Calculated properties

Ag2PuBr6 (#14) was studied in r2SCAN+rVV10, where its Pu magnetic moment equals 4.10 Bohr magnetons.
TiNi3Zn2 (P4/mmm) was studied in DFT (r2SCAN), where its Ti magnetic moment equals 0.37 Bohr magnetons.
Within DFT (r2SCAN), LaCuGa (#194) is found to have a La magnetic moment of 0.12 Bohr magnetons, a Cu magnetic moment of 0.06 Bohr magnetons and a Ga magnetic moment of 0.09 Bohr magnetons.
Zr6CuZn (Pm-3) was studied in DFT (r2SCAN), where its Zr magnetic moment equals 0.05 Bohr magnetons.
Within r2SCAN+rVV10, Cs3Ce3SnS8 (#166) is found to have a Ce magnetic moment of 0.82 Bohr magnetons.
Within r2SCAN+U, Ca2NpVO6 (#14) is found to have a Np magnetic moment of 1.90 Bohr magnetons and a V magnetic moment of 1.47 Bohr magnetons.
Within DFT (r2SCAN), HfZr2Ti (#119) is found to have a Ti magnetic moment of 0.63 Bohr magnetons.
Sc3Fe2Co7 (#166) was studied in DFT (r2SCAN), where its Fe magnetic moment equals 2.81 Bohr magnetons.
Within DFT (r2SCAN), CsRuP4O12 (#4) is found to have a Ru magnetic moment of 0.63 Bohr magnetons.
CoFeV4O12 (#1) was studied in r2SCAN+U, where its Co magnetic moment equals 2.59 Bohr magnetons and its Fe magnetic moment equals 3.43 Bohr magnetons.
Within r2SCAN+U, ZnCr2PaO8 (F222) is found to have a Pa magnetic moment of 0.08 Bohr magnetons.
Within DFT (r2SCAN), Hf2ZrTaCo8 (#160) is found to have a Zr magnetic moment of -0.21 Bohr magnetons and a Ta magnetic moment of -0.13 Bohr magnetons.
Within r2SCAN+U, Nb4VO12 (P1) is found to have a V magnetic moment of 0.76 Bohr magnetons.
Within DFT (r2SCAN), Ce2ZrSe5 (#62) is found to have a Ce magnetic moment of 1.00 Bohr magnetons.
Within DFT (r2SCAN), Ba4GaSn3 (#25) is found to have a Ga magnetic moment of 0.10 Bohr magnetons.
FeIr3 (I4/mmm) was studied in DFT (r2SCAN), where its Fe magnetic moment equals 3.22 Bohr magnetons.